Calculated properties

According to r2SCAN, ordered Ba2.5Sr0.5Lu2O5Te (I4mm) has a mixing enthalpy with respect to P4/mmm Sr3Lu2O5Te and P4/mmm Ba3Lu2O5Te of -8.382 meV/atom.